{"formula": "Al₃InAs₄", "sg": "No. 215", "case": "P replacing Al (P_Al), alloy with ordered site occupancies", "xc": "r2SCAN meta-GGA", "local magnetic moment on the P atom in charge state -1, within its PAW sphere [μB]": 0.20}